Computed values

DFT (r2SCAN) gives LuBiO3 (No. 62) a root-mean-square displacement of Lu along one axis at 298 K of 0.068 Å, a root-mean-square displacement of Bi along one axis at 298 K of 0.078 Å and a root-mean-square displacement of O along one axis at 298 K of 0.092 Å.